Relaxed structures from a DFT study of In on Si's site near the interface of amorphous SiO2 on amorphous InGaZnO4

They can include metastable forms and reference structures, such as a clean host or a free molecule. Learned potentials proposed many of the starting structures, and made any amorphous part.

A periodic cell (Ga40In41O300Si69Zn40, charge +1), relaxed in HSE06:
490
Lattice="11 11 0 -11 11 0 0 0 26.3236" pbc="T T T"
O -6.294 10.351 0.042
O -4.124 4.582 0.063
Si 9.279 10.117 0.062
O 4.691 10.365 0.102
O -3.416 9.998 0.194
O 7.593 9.998 0.199
Si -1.727 10.12 0.157
O 9.724 11.583 0.395
O -4.352 12.925 0.39
O 6.684 12.924 0.384
O 1.553 7.507 0.54
O -1.3 11.587 0.507
O -6.418 14.817 0.496
O 1.555 18.499 0.53
Zn -2.185 2.186 0.56
Zn 0.45 5.813 0.577
Zn -2.222 13.188 0.615
O 4.623 14.806 0.558
Zn 0.456 16.804 0.568
O 2.146 2.522 0.667
Ga -4.775 11.186 0.721
Ga 6.235 11.192 0.719
O 2.143 13.511 0.717
O -8.922 10.459 0.795
O 2.054 10.46 0.812
In 5.405 5.819 0.947
In -5.611 5.828 0.963
O -1.447 6.057 1.013
O -1.434 17.026 1.039
O 6.742 7.413 1.102
O -4.327 7.461 1.136
O -0.995 20.061 1.087
O -1.033 9.068 1.2
Zn 2.98 3.89 1.948
In -2.36 7.592 1.925
Ga 0.912 8.753 1.922
In -2.299 18.614 1.906
Ga 0.929 19.764 1.894
Zn 2.987 14.887 1.976
O -1.96 3.242 2.157
O 1.048 4.745 2.182
In -9.115 12.033 2.172
In 1.869 12.028 2.2
O -1.98 14.26 2.197
O 1.045 15.747 2.189
O -4.968 10.799 2.484
O 6.036 10.819 2.484
O 4.314 5.418 2.679
Zn -6.409 9.405 2.734
Zn 4.581 9.426 2.697
O 4.305 16.426 2.7
O -8.308 8.487 2.847
O 2.691 8.492 2.844
Ga -0.325 3.628 2.85
Ga -0.333 14.637 2.865
O -0.053 7.505 3.098
O -10.276 10.28 3.112
O 0.72 10.277 3.139
O -0.066 18.527 3.081
O -5.021 13.852 3.187
O 5.982 13.861 3.187
O 0.427 2.024 3.293
O -7.515 10.957 3.33
O 3.483 10.963 3.335
O 0.417 13.034 3.318
O -7.889 13.545 3.406
O 3.108 13.548 3.433
Zn 7.846 13.509 3.449
Zn -3.156 13.518 3.499
Zn 3.648 7.018 3.742
O -2.847 8.562 3.685
O 8.171 8.58 3.654
Zn 7.395 10.32 3.845
Ga -5.462 15.518 3.808
Ga 5.543 15.525 3.815
Zn 3.639 18.015 3.764
O -3.994 5.631 3.937
Zn 0.793 5.922 3.894
Zn -3.604 10.314 3.858
O -3.999 16.621 3.931
Zn 0.788 16.938 3.877
In -5.977 12.208 4
In 5.02 12.219 4.002
O 5.13 8.241 4.226
Ga -8.788 9.882 4.162
Ga 2.221 9.878 4.165
O 8.543 11.86 4.229
O -5.877 8.227 4.261
O -2.462 11.854 4.253
O -0.656 4.542 4.485
O -0.657 15.561 4.496
In -0.375 0.635 4.637
In -0.377 11.635 4.653
Zn 6.826 7.418 4.824
In -1.05 8.188 4.798
In -1.056 19.191 4.803
O 2.41 6.157 4.932
Zn -4.174 7.409 4.872
O 2.389 17.159 4.947
Ga -8.453 13.214 5.143
Ga 2.541 13.219 5.164
O -4.858 10.899 5.266
O 6.147 10.906 5.26
In -2.595 4.955 5.383
O -9.27 11.571 5.379
O 1.728 11.572 5.391
In -2.6 15.976 5.387
O -6.248 15.591 5.468
O 4.746 15.598 5.472
O -3.706 14.188 5.596
O 7.285 14.184 5.589
O -8.398 9.028 5.711
O 2.62 9.027 5.709
O -0.447 9.861 5.738
O -0.435 20.864 5.73
O -2.431 17.988 5.833
O -2.401 6.963 5.851
Zn 5.042 9.324 5.946
O -6.755 12.892 5.882
O 4.242 12.897 5.889
Zn -5.958 9.322 5.964
O 0.19 7.034 6.115
O 0.173 18.039 6.133
O 1.858 3.571 6.216
O 1.851 14.574 6.243
O -0.898 1.874 6.292
Zn -0.129 3.664 6.312
Ga 3.13 4.981 6.276
In 7.921 12.267 6.341
O -0.896 12.885 6.305
Zn -0.138 14.68 6.314
Ga 3.127 15.984 6.29
In -3.075 12.271 6.361
Ga 1.894 7.538 6.521
Ga 1.884 18.537 6.528
Ga -5.366 14.53 6.745
Ga 5.634 14.533 6.744
O -4.778 7.945 6.94
O 6.205 7.944 6.928
In -9.029 10.494 7.245
In 1.977 10.496 7.246
O -1.547 4.79 7.288
O -1.559 15.807 7.293
O 2.985 6.375 7.446
O -2.839 10.521 7.443
O 8.163 10.509 7.415
Ga -0.994 6.639 7.508
O 4.241 10.155 7.542
O 2.974 17.379 7.458
Ga -0.981 17.636 7.543
Zn -0.972 9.847 7.61
O -6.757 10.148 7.555
Ga -6.503 11.969 7.612
Ga 4.492 11.976 7.614
O -4.883 12.843 7.601
O 6.118 12.839 7.59
Zn -0.971 20.848 7.603
O -4.41 4.911 7.681
O -4.42 15.905 7.701
Ga 7.518 8.841 7.83
Ga -3.48 8.85 7.859
O -7.02 14.883 7.903
O 3.982 14.89 7.908
O -8.258 12.254 8.15
O 1.611 8.63 8.197
O 2.738 12.261 8.158
O 1.599 19.63 8.209
Zn -0.639 1.665 8.325
O -1.789 8.142 8.269
Zn -0.631 12.673 8.329
O -1.793 19.14 8.271
Zn -5.289 6.624 8.395
Zn 5.709 6.625 8.386
O -2.521 13.222 8.44
O 8.478 13.216 8.422
Ga 2.401 3.002 8.473
O -10.694 10.991 8.457
O 0.307 10.99 8.459
Ga 2.398 14.011 8.484
Ga -3.031 4.018 8.586
Ga -3.032 15.022 8.603
O 0.572 3.256 8.717
O 0.355 6.179 8.793
O 0.569 14.259 8.755
O 0.356 17.171 8.825
In 2.307 6.951 9.399
Ga -4.202 12.468 9.395
Ga 6.798 12.464 9.376
In 2.303 17.961 9.418
O -6.638 7.626 9.506
O 4.37 7.614 9.505
O 6.828 9.097 9.537
Ga -0.206 4.674 9.635
O -4.164 9.111 9.564
In -6.257 9.612 9.682
In 4.739 9.607 9.65
O -5.973 11.702 9.674
O 5.025 11.699 9.658
Ga -0.202 15.673 9.688
Zn -6.169 15.065 9.812
Zn 4.832 15.071 9.825
O -2.039 4.841 9.931
O -4.377 14.285 9.938
O 6.624 14.285 9.909
Zn 0.95 9.626 9.984
O -2.039 15.83 9.953
Zn 0.943 20.607 9.995
O -7.872 13.978 10.261
O 3.131 13.992 10.269
O -4.684 6.128 10.422
O -4.662 17.128 10.454
O 3.52 5.529 10.563
O 3.512 16.542 10.576
O 2.886 10.095 10.746
In 8.355 9.645 10.799
In -2.631 9.654 10.823
O -8.12 10.095 10.77
O -3.318 11.698 10.816
O 7.674 11.681 10.792
O -0.67 10.3 10.873
O -0.685 21.282 10.855
In -7.808 12.09 11.035
In 3.215 12.092 11.021
O 1.414 7.962 11.098
O 1.416 18.964 11.133
Ga -3.048 5.814 11.202
Ga -3.034 16.797 11.24
O 0.567 4.923 11.299
Ga -6.196 6.712 11.32
Ga 4.808 6.696 11.317
O -1.2 2.425 11.406
O 0.551 15.927 11.356
Zn 2.401 4.255 11.526
O -1.203 13.441 11.498
Zn 2.394 15.269 11.536
O -1.989 7.252 11.62
O -1.948 18.198 11.688
In -3.233 13.635 11.79
In 7.761 13.634 11.754
Ga -0.387 0.821 11.859
Ga -0.366 11.835 11.878
O 1.311 1.509 12.021
O 1.329 12.522 12.005
O -6.225 8.441 12.095
O 4.748 8.415 12.104
In 0.152 6.845 12.319
O 5.75 13.435 12.324
O -5.225 13.459 12.385
In 0.17 17.861 12.397
O -3.403 4.597 12.539
Zn -0.396 3.758 12.568
O -3.362 15.585 12.595
In 2.723 8.848 12.724
O 7.561 9.395 12.699
O -3.406 9.455 12.736
Zn -0.414 14.786 12.657
In -8.269 8.883 12.764
O 4.59 5.649 13.076
O -7.345 12.108 13.102
O 3.664 12.099 13.093
O 4.613 16.681 13.084
O 2.203 6.793 13.38
O 9.976 10.962 13.435
O 2.234 17.83 13.416
O 2.478 4.116 13.459
O -0.848 5.434 13.538
Zn -2.447 7.888 13.463
Ga 5.776 9.137 13.536
Ga -5.178 9.153 13.526
O -1.005 10.968 13.456
Zn 7.943 11.113 13.546
Si 5.19 12.493 13.539
O 2.508 15.149 13.469
Zn -2.453 18.883 13.501
Zn -3.038 11.176 13.623
Si -5.829 12.501 13.574
O -0.567 8.302 13.708
O -5.015 11.095 13.681
O 5.966 11.061 13.654
O -0.723 16.431 13.693
O 1.422 10.027 13.799
O -0.578 19.322 13.776
Si 3.141 5.567 13.892
O -9.597 10.049 13.852
O 8.234 12.977 13.87
In -5.001 15.192 13.907
In 6.021 15.2 13.898
Si 3.172 16.598 13.914
In 1.924 2.018 14.015
In 1.978 13.058 13.979
O -0.146 2.618 14.13
O -2.696 13.011 14.079
Si -0.113 9.782 14.163
O -0.072 13.617 14.186
Si -0.14 20.814 14.228
O 6.766 7.769 14.44
O -4.16 7.795 14.465
O -6.798 9.177 14.552
O 4.13 9.162 14.567
O -5.815 13.504 14.812
O 5.24 13.498 14.777
Si -1.578 2.444 14.882
Si -1.45 13.461 15.028
Si -1.258 5.283 15.092
Si -1.188 16.375 15.239
O -2.066 3.916 15.364
O -4.62 5.343 15.5
O 3.441 5.609 15.481
O -2.223 6.527 15.53
O -4.624 16.307 15.521
O 3.466 16.622 15.503
O -2.283 17.556 15.491
O -1.831 14.934 15.598
Si -3.918 17.704 15.645
Si -3.869 6.709 15.662
O -0.58 9.902 15.745
O -0.655 21.001 15.78
O 0.127 5.16 15.905
O 2.276 13.004 15.934
O -8.831 12.983 15.983
Si -6.786 9.673 16.103
Si 4.116 9.677 16.11
O -1.387 1.497 16.163
O 0.11 16.605 16.155
O -5.438 10.55 16.324
O 5.41 10.626 16.285
O -1.136 12.453 16.278
O -8.094 10.511 16.494
O 2.795 10.49 16.579
Si -1.347 10.926 16.718
Si 9.491 10.994 16.733
O -2.937 10.704 16.792
O 7.903 10.652 16.758
Si 3.626 5.108 17.009
Si 3.665 16.117 17.031
O -4.222 7.363 17.099
O 6.712 7.377 17.066
O -6.653 8.449 17.131
Si -8.402 11.976 17.132
Si 2.608 12.025 17.122
O -6.575 14.73 17.076
O 4.471 14.737 17.07
O 4.285 8.472 17.169
Si 0.609 5.517 17.387
O 0.49 7.141 17.365
Si -4.395 11.182 17.36
Si 6.48 11.162 17.355
O -4.579 12.79 17.43
O 6.395 12.776 17.489
O 2.119 5.012 17.639
O 2.173 15.963 17.672
Si 0.636 16.46 17.657
Si -5.629 7.477 17.903
Si 5.327 7.464 17.884
Si -5.946 13.534 17.931
O 4.501 6.091 17.955
O -7.087 12.401 17.995
O 3.896 12.416 18.024
Si 5.045 13.551 17.973
O 4.546 17.1 17.977
O -0.674 10.555 18.214
O -9.557 11.861 18.245
O 1.402 12.065 18.2
O 10.01 10.935 18.251
O 0.537 17.943 18.308
O -0.423 4.866 18.474
O -0.33 15.445 18.488
In 0.152 8.316 18.804
O 6.158 10.533 18.818
O -4.547 10.586 18.852
Si 0.084 0.825 19.067
Si 0.151 11.729 19.096
O -0.543 2.303 19.264
O -0.851 12.962 19.308
O 5.761 7.997 19.36
O -5.177 8.073 19.352
O -5.579 14.117 19.408
O 5.363 14.142 19.449
O 2.576 19.037 19.64
Si -0.56 3.836 19.721
O 2.357 7.511 19.748
Si 1.1 18.379 19.742
Si -0.619 14.506 19.765
Si 5.586 9.518 19.918
Si -5.147 9.588 19.958
O 3.955 9.575 20.172
O 3.253 4.291 20.32
O 1.514 6.49 20.322
O -6.689 9.907 20.331
O 0.143 19.481 20.44
O -10.647 11.14 20.497
O 0.64 11.072 20.48
O 3.124 15.11 20.464
O -1.876 4.145 20.626
O -0.415 8.719 20.589
O -1.897 14.988 20.644
O 1.217 17.037 20.632
O 0.702 4.108 20.677
O 0.677 14.483 20.72
Si -6.215 14.88 20.654
Si 4.701 14.895 20.695
Si -7.699 8.784 20.884
O 5.31 16.381 20.914
Si 1.977 4.988 20.971
Si 3.113 8.454 20.953
O -5.507 16.297 21.003
Si 1.75 15.603 21.127
O -4.317 9.756 21.324
O 6.266 9.82 21.329
Si 0.606 20.778 21.312
Si 0.482 9.77 21.43
O -8.841 9.558 21.721
O 3.98 7.414 21.805
O -6.962 7.646 21.777
O 1.943 9.158 21.785
O -6.133 13.971 21.986
O 4.938 14.019 22.032
Si -5.974 6.418 22.118
Si -2.174 4.03 22.216
Si 5.123 6.326 22.188
Si -2.238 14.911 22.227
O -4.527 7.006 22.481
O 6.484 7.091 22.505
O -3.539 13.995 22.476
O 7.523 14.123 22.484
O 2.125 5.13 22.557
O 1.906 15.74 22.718
O -0.209 20.871 22.681
O -0.256 10.081 22.8
Si -4.33 10.372 22.834
Si 6.626 10.393 22.807
O -2.03 18.995 22.804
O -2.413 5.499 22.902
O -2.107 8.141 22.887
O 8.245 10.517 22.875
O -5.044 11.819 22.88
O -2.528 16.385 22.865
O -0.855 3.464 22.961
O 6.089 11.907 22.974
Si -4.973 13.416 22.972
Si 6.115 13.507 23.007
O -0.921 14.392 23.003
Si -3.116 6.929 23.219
O -2.768 10.675 23.183
Si -3.089 17.863 23.197
Si 9.388 9.483 23.324
O 4.369 16.565 23.356
O 4.538 5.512 23.482
Si -1.627 9.585 23.476
Si 3.004 5.111 23.905
O -4.973 9.371 23.897
Si 2.92 16.059 23.918
O 6.042 9.449 23.953
Si -0.476 3.476 24.543
O -5.271 13.901 24.488
O 5.803 14.014 24.513
O 2.876 3.67 24.636
Si -0.486 14.456 24.568
O 0.663 2.363 24.803
O 2.459 6.334 24.817
O -3.377 6.919 24.829
O 0.693 13.385 24.823
O 2.952 14.682 24.782
O 2.374 17.331 24.772
O -3.327 17.899 24.808
O -1.426 20.506 24.917
O -1.331 9.489 25.043
O -8.186 9.085 25.077
O 2.826 9.096 25.099
O -8.083 11.917 25.071
O 2.924 11.922 25.103
O -0.156 15.953 25.146
O -0.127 4.954 25.153
O -1.915 3.22 25.284
O -1.905 14.193 25.341
Si 2.185 2.366 25.373
Si 2.205 13.373 25.425
In -2.309 5.29 25.683
In -4.799 8.445 25.663
In 6.264 8.43 25.659
In -2.311 16.269 25.717
Si 2.757 18.586 25.727
Si 2.784 7.606 25.77
Si -7.882 10.492 25.874
Si 3.115 10.5 25.911
Si -5.107 14.24 26.059
Si 5.935 14.266 26.102
O -6.69 7.308 26.215
O 4.336 7.354 26.273
O -4.162 15.56 26.303

A periodic cell (Ga40In41O300Si69Zn40, net moment 1 μB), relaxed in HSE06:
490
Lattice="11 11 0 -11 11 0 0 0 26.3236" pbc="T T T"
O -4.12 4.574 0.017
O -6.26 10.338 0.034
O 4.749 10.336 0.028
Si -1.704 10.105 0.147
Si 9.305 10.098 0.08
O -3.395 9.986 0.195
O 7.616 9.986 0.179
O 9.747 11.569 0.396
O -4.307 12.915 0.408
O 6.708 12.916 0.397
O 1.548 7.506 0.522
O -1.273 11.573 0.493
O -6.368 14.785 0.55
O 1.555 18.498 0.528
Zn -2.16 2.173 0.57
Zn 0.442 5.81 0.589
Zn -2.183 13.181 0.606
O 4.643 14.786 0.554
Zn 0.434 16.812 0.588
O 2.156 2.506 0.716
Ga -4.745 11.177 0.727
Ga 6.266 11.178 0.714
O 2.173 13.516 0.714
O -8.884 10.454 0.814
O 2.124 10.471 0.807
In -5.607 5.815 0.935
In 5.393 5.816 0.924
O -1.462 6.054 1.004
O -1.47 17.057 0.995
O -4.34 7.46 1.124
O 6.658 7.464 1.121
O -1.004 20.06 1.146
O -1.022 9.058 1.206
In -2.378 7.593 1.903
Ga 0.918 8.724 1.927
In -2.369 18.616 1.876
Ga 0.93 19.736 1.912
Zn 2.993 3.879 1.972
Zn 2.993 14.885 1.978
O -1.95 3.229 2.17
O 1.049 4.738 2.191
In -9.101 12.014 2.197
In 1.895 12.021 2.192
O -1.964 14.249 2.197
O 1.044 15.741 2.192
O -4.959 10.79 2.488
O 6.043 10.797 2.474
O 4.318 5.414 2.677
Zn -6.393 9.393 2.739
Zn 4.605 9.399 2.719
O 4.315 16.414 2.686
O -8.288 8.473 2.849
O 2.706 8.474 2.841
Ga -0.314 3.613 2.86
Ga -0.32 14.62 2.87
O -0.036 7.487 3.1
O -10.261 10.261 3.123
O 0.74 10.263 3.123
O -0.036 18.499 3.087
O -5.013 13.841 3.196
O 5.988 13.845 3.189
O 0.433 2.009 3.307
O 3.502 10.946 3.342
O 0.431 13.014 3.308
O -7.499 10.943 3.35
O -7.881 13.536 3.433
O 3.116 13.538 3.434
Zn -3.149 13.505 3.487
Zn 7.853 13.496 3.454
Zn 3.654 7.002 3.749
O -2.843 8.552 3.675
O 8.165 8.56 3.653
Zn 7.403 10.307 3.848
Ga -5.456 15.512 3.802
Ga 5.548 15.512 3.807
Zn 3.655 18 3.763
O -3.989 5.617 3.934
Zn 0.797 5.906 3.908
Zn -3.594 10.306 3.86
O -3.992 16.613 3.933
Zn 0.799 16.916 3.897
In -5.969 12.202 4.016
In 5.029 12.207 4.009
Ga -8.772 9.861 4.166
Ga 2.232 9.864 4.16
O -2.452 11.845 4.248
O 8.548 11.847 4.233
O -5.866 8.217 4.274
O 5.133 8.223 4.25
O -0.649 4.525 4.496
O -0.646 15.538 4.503
In -0.369 0.623 4.647
In -0.368 11.624 4.648
Zn 6.832 7.403 4.846
In -1.048 8.175 4.787
In -1.05 19.173 4.781
O 2.416 6.141 4.94
Zn -4.165 7.398 4.873
O 2.409 17.143 4.947
Ga -8.447 13.203 5.166
Ga 2.549 13.207 5.167
O -4.843 10.89 5.272
O 6.154 10.89 5.26
In -2.591 4.942 5.381
O -9.268 11.56 5.391
O 1.732 11.561 5.388
In -2.593 15.956 5.383
O -6.244 15.578 5.464
O 4.754 15.582 5.467
O -3.701 14.174 5.596
O 7.29 14.172 5.59
O -8.385 9.016 5.717
O 2.622 9.016 5.708
O -0.45 9.85 5.727
O -0.454 20.848 5.723
O -2.401 6.952 5.839
O -2.414 17.969 5.831
O -6.751 12.88 5.899
O 4.247 12.884 5.894
Zn -5.944 9.316 5.979
Zn 5.044 9.316 5.961
O 0.19 7.021 6.106
O 0.183 18.027 6.118
O 1.863 3.562 6.24
O 1.859 14.564 6.246
O -0.897 1.865 6.299
Zn -0.128 3.655 6.328
Ga 3.141 4.976 6.288
In 7.926 12.259 6.348
O -0.891 12.868 6.305
Zn -0.132 14.664 6.33
Ga 3.14 15.975 6.294
In -3.069 12.262 6.363
Ga 1.892 7.53 6.522
Ga 1.888 18.528 6.529
Ga -5.359 14.525 6.745
Ga 5.64 14.524 6.746
O 6.216 7.941 6.938
O -4.768 7.946 6.961
In 1.983 10.488 7.248
O -1.549 4.785 7.288
In -9.013 10.487 7.252
O -1.554 15.796 7.289
O -2.831 10.518 7.45
O 8.164 10.512 7.434
O 2.988 6.375 7.452
Ga -0.994 6.631 7.501
O 2.984 17.374 7.458
Ga -0.986 17.632 7.521
Zn -0.966 9.834 7.604
O -6.754 10.148 7.564
O 4.239 10.15 7.551
Ga -6.5 11.969 7.638
Ga 4.493 11.972 7.63
O -4.877 12.84 7.604
O 6.122 12.832 7.593
Zn -0.969 20.838 7.6
O -4.411 4.907 7.682
O -4.416 15.908 7.689
Ga 7.518 8.844 7.853
Ga -3.475 8.853 7.886
O -7.014 14.885 7.903
O 3.985 14.883 7.906
O 1.594 8.625 8.188
O -8.26 12.256 8.162
O 2.733 12.261 8.154
O 1.596 19.624 8.199
Zn -0.641 1.659 8.335
O -1.785 8.132 8.259
Zn -0.637 12.662 8.338
O -1.792 19.133 8.264
Zn -5.287 6.624 8.406
Zn 5.699 6.628 8.393
O -10.69 10.985 8.448
O -2.518 13.226 8.44
O 8.479 13.219 8.431
Ga 2.395 3.009 8.467
O 0.309 10.984 8.456
Ga 2.392 14.011 8.474
Ga -3.037 4.019 8.598
Ga -3.037 15.024 8.602
O 0.563 3.256 8.724
O 0.561 14.259 8.743
O 0.356 6.172 8.781
O 0.358 17.169 8.802
In 2.289 6.962 9.403
Ga -4.2 12.479 9.399
Ga 6.8 12.46 9.382
In 2.3 17.96 9.413
O -6.642 7.632 9.512
O 4.351 7.629 9.503
Ga -0.216 4.679 9.639
O -4.158 9.119 9.59
O 6.825 9.097 9.556
In -6.252 9.616 9.703
In 4.735 9.614 9.681
O -5.977 11.709 9.672
O 5.018 11.705 9.661
Ga -0.213 15.679 9.669
Zn -6.173 15.074 9.822
Zn 4.825 15.068 9.832
O -2.048 4.868 9.93
O -4.379 14.296 9.932
O 6.618 14.283 9.912
O -2.048 15.864 9.934
Zn 0.929 9.642 9.994
Zn 0.935 20.617 9.988
O -7.879 13.994 10.257
O 3.116 13.997 10.262
O -4.692 6.131 10.426
O -4.696 17.128 10.438
O 3.498 5.542 10.559
O 3.507 16.543 10.575
O 2.863 10.112 10.747
In 8.351 9.631 10.833
O -8.127 10.105 10.763
O -3.333 11.71 10.822
O 7.664 11.677 10.803
O -0.696 21.298 10.836
In -2.65 9.675 10.883
O -0.689 10.329 10.87
In -7.827 12.103 11.025
In 3.18 12.105 11.031
O 1.389 7.979 11.1
O 1.406 18.975 11.11
Ga -3.056 5.827 11.216
Ga -3.06 16.814 11.22
O 0.55 4.946 11.302
Ga -6.204 6.718 11.324
Ga 4.782 6.711 11.316
O 0.54 15.948 11.337
O -1.226 2.449 11.395
Zn 2.381 4.267 11.521
O -1.223 13.473 11.466
Zn 2.379 15.273 11.534
O -2.018 7.278 11.647
O -1.993 18.235 11.664
Ga -0.408 0.844 11.836
In -3.252 13.633 11.813
In 7.738 13.627 11.771
Ga -0.397 11.866 11.88
O 1.29 1.534 11.998
O 1.301 12.555 12.007
O 4.725 8.44 12.089
O -6.229 8.456 12.094
In 0.129 6.876 12.341
O 5.722 13.447 12.322
O -5.262 13.473 12.361
In 0.15 17.883 12.363
O -3.421 4.598 12.54
Zn -0.423 3.781 12.562
Zn -0.438 14.82 12.632
O -3.389 15.608 12.577
In 2.694 8.874 12.74
O 7.544 9.406 12.728
In -8.276 8.892 12.752
O -3.421 9.479 12.793
O 4.568 5.673 13.068
O -7.373 12.121 13.092
O 3.628 12.12 13.099
O 4.597 16.693 13.08
O 2.183 6.814 13.385
O -1.047 11.003 13.448
O 9.956 10.98 13.403
O 2.219 17.842 13.396
O 2.459 4.134 13.452
O -0.877 5.452 13.533
Zn -2.463 7.904 13.513
Ga -5.205 9.172 13.547
Ga 5.742 9.155 13.536
Si 5.156 12.508 13.538
O 2.489 15.162 13.465
Zn -2.484 18.873 13.514
O 5.933 11.077 13.645
Zn 7.917 11.112 13.588
Si -5.858 12.523 13.56
O -0.584 8.343 13.727
O -5.045 11.118 13.687
Zn -3.065 11.188 13.742
O -0.754 16.478 13.667
O -0.596 19.339 13.721
O -9.613 10.069 13.805
O 1.386 10.081 13.779
Si 3.122 5.584 13.892
O 8.217 12.972 13.888
In -5.02 15.215 13.901
In 6.002 15.211 13.904
Si 3.153 16.611 13.905
In 1.902 2.037 14.002
O -2.739 13.075 14.03
In 1.935 13.066 13.999
O -0.167 2.632 14.111
Si -0.143 9.833 14.183
O -0.112 13.669 14.16
Si -0.155 20.826 14.174
O 6.703 7.779 14.435
O -4.214 7.794 14.471
O -6.854 9.199 14.546
O 4.087 9.189 14.549
O -5.844 13.533 14.791
O 5.209 13.513 14.774
Si -1.585 2.449 14.887
Si -1.498 13.525 14.996
Si -1.288 5.286 15.088
Si -1.219 16.436 15.215
O -2.098 3.916 15.355
O -4.649 5.341 15.513
O 3.438 5.614 15.474
O -2.261 6.532 15.502
O -4.629 16.316 15.519
O 3.446 16.641 15.493
O -2.322 17.62 15.457
O -1.873 15.002 15.562
Si -3.966 17.731 15.648
Si -3.905 6.713 15.668
O -0.598 9.995 15.748
O -0.664 20.988 15.723
O 0.098 5.123 15.884
O -8.858 12.981 15.967
O 2.195 13.034 15.959
Si -6.864 9.685 16.106
Si 4.07 9.7 16.1
O 0.07 16.681 16.139
O -1.341 1.498 16.161
O -1.222 12.526 16.231
O -5.542 10.59 16.314
O 5.386 10.618 16.281
O -8.178 10.504 16.528
O 2.763 10.53 16.541
O 7.89 10.699 16.622
O -3.032 10.756 16.577
Si -1.426 10.997 16.706
Si 9.49 10.977 16.681
Si 3.609 5.1 17.005
Si 3.631 16.129 17.022
O -4.262 7.366 17.101
O 6.658 7.397 17.068
O -6.69 8.452 17.115
O 4.235 8.486 17.143
Si -8.466 11.991 17.143
Si 2.525 12.036 17.141
O -6.562 14.74 17.071
O 4.432 14.748 17.067
Si -4.433 11.191 17.299
Si 6.488 11.181 17.299
Si 0.573 5.391 17.39
O -4.632 12.79 17.428
O 6.349 12.789 17.435
O 2.106 4.921 17.6
O 0.363 6.971 17.556
O 2.131 15.976 17.641
Si 0.618 16.543 17.636
O 4.459 6.109 17.949
Si -5.667 7.488 17.901
Si 5.265 7.494 17.89
Si -5.987 13.535 17.948
O -7.155 12.422 18.007
O 3.836 12.432 18.021
Si 5.002 13.548 17.954
O 4.502 17.113 17.978
O -0.944 10.776 18.23
O 9.988 10.8 18.196
O -9.654 11.919 18.233
O 1.321 12.024 18.213
O 0.61 18.038 18.263
O -0.398 4.621 18.463
O -0.383 15.612 18.511
O -4.507 10.554 18.784
O 6.305 10.554 18.781
Si -0.009 0.74 19.052
Si 0 11.803 19.075
O -0.809 2.125 19.276
O -5.215 8.084 19.349
O 5.717 8.061 19.349
O -0.9 13.132 19.256
In 0.552 7.586 19.378
O -5.606 14.109 19.423
O 5.372 14.129 19.426
O 2.679 7.929 19.561
O 2.627 19.131 19.613
Si -0.613 3.647 19.732
Si 1.177 18.419 19.71
Si -0.648 14.631 19.764
Si -5.106 9.607 19.935
Si 5.748 9.585 19.93
O 3.157 4.059 20.392
O 4.193 9.855 20.363
O -6.633 9.966 20.354
O 3.134 15.045 20.444
O -10.682 11.074 20.478
O 0.436 11.247 20.524
O 0.186 19.441 20.474
O 1.482 6.205 20.561
O -0.387 8.79 20.574
O 1.352 17.068 20.565
O 0.678 3.697 20.678
O -1.874 4.136 20.652
O 0.656 14.568 20.703
Si -6.278 14.858 20.665
Si 4.714 14.878 20.676
O -1.894 15.129 20.693
O 5.304 5.354 20.92
Si 3.232 8.69 20.933
Si -7.652 8.838 20.882
O 5.286 16.38 20.891
Si 1.848 4.72 21.048
Si 1.788 15.619 21.096
O -4.262 9.777 21.293
O 6.595 9.798 21.275
Si 0.63 20.751 21.329
Si 0.463 9.88 21.38
O 1.99 9.38 21.672
O -8.806 9.592 21.724
O 3.997 7.591 21.83
O -6.935 7.672 21.762
O -6.057 14.002 22.017
O 4.966 14.023 22.023
Si -5.959 6.429 22.094
Si 5.03 6.38 22.132
Si -2.161 4.018 22.239
Si -2.2 14.962 22.272
O -4.496 6.993 22.438
O 6.468 7.007 22.456
O -3.477 14.016 22.516
O 7.54 14.11 22.514
O 2.002 4.788 22.654
O 1.942 15.77 22.688
O -0.169 20.82 22.71
O -0.203 10.077 22.825
Si -4.282 10.374 22.814
Si 6.732 10.391 22.786
O -2.086 19.027 22.829
O -2.404 5.483 22.94
O -2.075 8.124 22.887
O -4.98 11.83 22.881
O 6.11 11.879 22.897
O -0.845 3.455 22.987
O 8.33 10.589 23.022
Si -4.913 13.427 22.99
Si 6.128 13.477 22.994
O -0.868 14.429 23.011
O -2.5 16.403 23.005
Si -3.103 6.931 23.212
O -2.725 10.656 23.186
Si -3.141 17.886 23.222
O 4.433 5.544 23.409
Si 9.429 9.474 23.38
O 4.394 16.59 23.351
Si -1.576 9.569 23.467
Si 2.947 5.071 23.908
O -4.949 9.367 23.862
O 6.09 9.415 23.874
Si 2.941 16.08 23.9
O -5.227 13.896 24.511
O 5.799 13.94 24.512
Si -0.448 3.474 24.56
Si -0.448 14.464 24.578
O 2.388 6.35 24.748
O 0.707 2.38 24.825
O 2.942 3.696 24.777
O -3.39 6.926 24.819
O 0.726 13.388 24.829
O 2.97 14.704 24.77
O 2.38 17.349 24.75
O -3.401 17.936 24.829
O -1.31 9.457 25.044
O -1.339 20.441 24.968
O -8.175 9.093 25.083
O 2.828 9.1 25.078
O -8.051 11.926 25.103
O 2.97 11.936 25.097
O -0.118 4.958 25.167
O -0.126 15.957 25.165
O -1.884 3.21 25.307
O -1.873 14.195 25.34
Si 2.219 2.374 25.421
Si 2.241 13.385 25.419
In -4.801 8.454 25.642
In 6.195 8.463 25.639
In -2.308 16.282 25.65
In -2.3 5.292 25.654
Si 2.754 7.595 25.72
Si 2.757 18.59 25.723
Si -7.857 10.492 25.887
Si 3.151 10.5 25.883
Si -5.067 14.232 26.082
Si 5.951 14.243 26.09
O -6.691 7.303 26.209
O 4.306 7.313 26.21
O -4.138 15.567 26.31
